First-principles data

r²SCAN on PBEsol geometries predicts that randomly placed Ge atoms on Ta sites in tantalum [Im-3m, #229] (12.0 per 100 lattice sites) has an estimated relative weight of Ta states in the Fermi-level PDOS of 98 % and an estimated relative weight of Ge states in the Fermi-level PDOS of 2 %. r²SCAN on PBEsol geometries predicts that randomly placed F atoms on Ir sites in IrAl [Pm-3m, #221] (6.1 per 100 lattice sites, or 12% of the Ir sites) (remark: many defects may have changed form on relaxing; not fully relaxed) has an estimated relative weight of Ir states in the Fermi-level PDOS of 91 %, an estimated relative weight of Al states in the Fermi-level PDOS of 7 % and an estimated relative weight of F states in the Fermi-level PDOS of 2 %. r²SCAN on PBEsol geometries predicts that randomly placed Mo atoms on Rh sites in rhodium [Fm-3m, #225] (5.8 per 100 lattice sites) has an estimated relative weight of Rh states in the Fermi-level PDOS of 96 % and an estimated relative weight of Mo states in the Fermi-level PDOS of 4 %.